Computed values

monoclinic RuPt5Al6 (C2/m) / optB88-vdW (remark: doubtful: it includes the strain energy of another functional's geometry) / formation energy: -0.92 eV/atom
tetragonal Sn4Te5 (I4/m) / PBEsol+D3(BJ) / formation energy: -0.23 eV/atom